First-principles data

## elementary step CHC* + * → C2* + H* on Mo(321)
RPBE//rev-vdW-DF2 results
remark: not checked against measurements
reaction energy E_rxn, non-interacting separate adsorbates: -0.24 eV

## amorphous In-Ga-Zn-O (In:Ga:Zn = 1:3:6), Zn atom (bonded to 4 O; 2.70 Å from the defect) at an O vacancy holding one H (charge +1; as H on metal; the missing O was bonded to 1 Ga and 3 Zn; nearest metals Ga at 1.7 Å, Zn at 2.1 Å, Zn at 2.4 Å, Zn at 2.8 Å and Zn at 3.3 Å)
DFT-r2SCAN results
remark: such values missed their lab check; a learned potential made the glass
nuclear quadrupole coupling constant C_Q of ⁶⁷Zn: 18.3 MHz
electric-field-gradient (EFG) asymmetry η: 0.68

## amorphous In-Ga-Zn-O (In:Ga:Zn = 3:1:2), O atom (bonded to 2 In, 1 Ga and 1 Zn at 1.82 to 2.31 Å), defect-free, melt-quenched sample 5
DFT-r2SCAN results
remark: such values missed their lab check; a learned potential made the glass
C_Q (e²qQ/h) of ¹⁷O: 2.96 MHz
electric-field-gradient (EFG) asymmetry η: 0.55

## EtOH adsorbed on hydroxylated wurtzite ZnO(0001), with 5.6 bridging OH per nm², coverage 0.92 per nm², reacted: split into C2H5O (on Zn) and H (on O), 1 O-H bond opened
RPBE-D3//r2SCAN+rVV10 results
remark: not checked against measurements; the slab has an unscreened polarization field; other products may be lower
energy change on reactive adsorption of the gas-phase molecule (negative if exothermic): -1.44 eV